Simulation summary

DFT-r2SCAN predicts that CaCO3 in P-1, triclinic has a theoretical density of 2.77 g/cm³, a formation energy with respect to competing phases of 7 meV per atom and a cohesive energy per atom of 6.07 eV per atom. When CaCO3 (R-3c) is measured, the cohesive energy is 5.916 eV per atom. When CaCO3 (hexagonal) is measured, the density is 2.71 g/cm³ (single crystal).

DFT-r2SCAN predicts that Ni5IrIn3Sn3 in Pmm2 has a theoretical density of 9.37 g/cm³, a formation energy with respect to competing phases of 25 meV per atom, a cohesive energy per atom of 4.14 eV per atom and a density of states at the Fermi energy of 0.49 per eV per atom.

DFT-r2SCAN predicts that LaSbS3 in P2_12_12_1, orthorhombic has a theoretical density of 4.82 g/cm³, a formation energy with respect to competing phases of 24 meV per atom and a cohesive energy per atom of 4.46 eV per atom.

r2SCAN+rVV10 predicts that Sr3N2 in Ia-3 has a theoretical density of 4.25 g/cm³, a formation energy with respect to competing phases of 14 meV per atom and a cohesive energy per atom of 3.80 eV per atom.

r2SCAN+rVV10 gives Sr3P4 in Fdd2, orthorhombic a theoretical density of 3.57 g/cm³, a formation energy with respect to competing phases of -21 meV per atom and a cohesive energy per atom of 4.02 eV per atom.

DFT-r2SCAN gives Hf2Pt3 in I4/mmm, tetragonal a theoretical density of 17.76 g/cm³, a formation energy with respect to competing phases of 15 meV per atom, a cohesive energy per atom of 7.14 eV per atom and a density of states at the Fermi energy of 0.40 per eV per atom.

DFT-r2SCAN gives Fe4CoAl2 in R3m, rhombohedral a theoretical density of 6.69 g/cm³, a formation energy with respect to competing phases of 57 meV per atom, a cohesive energy per atom of 4.58 eV per atom and a density of states at the Fermi energy of 0.73 per eV per atom.

DFT-PBEsol gives Nb2CrB2 in P4/mbm a theoretical density of 7.69 g/cm³, a formation energy with respect to competing phases of -13 meV per atom and a density of states at the Fermi energy of 0.31 per eV per atom.